[r2SCAN with HSE06 band edges] magnesium oxide, yttrium at the magnesium position (Y_Mg), best-case growth conditions for incorporation, μ_Y = -0.77 eV and μ_Mg = 0 eV with the elemental standard states as zero (remark: not checked against measurements): formation energy with Fermi level at valence band top (charge +1) = -2.91 eV, formation energy with Fermi level in mid gap = 0.36 eV